First-principles data

According to LDA, a sheet of WSe2 has a VBM depth below vacuum of 5.4 eV. At the HSE06 level, a (100) slab of Cu2InAlTe4 [No. 121] (6.1 Å thick film) shows a VBM depth below vacuum of 5.2 eV.